We ran r2SCAN+SOC on the (010) surface of Ti2SiGe (C2/m) (3.6 Å film) and found that its electronic density of states near the Fermi level (within about 0.2 eV) is 1.183 states/eV per atom.